First-principles data

| Formula | Space group | Functional | Result |
|---|---|---|---|
| CaHg2 | #191 | r²SCAN+rVV10 | volume 24.5 Å³ per atom |
| CeCo2Si2 | #139 | r²SCAN | shear modulus 76 GPa; Young's modulus 190 GPa |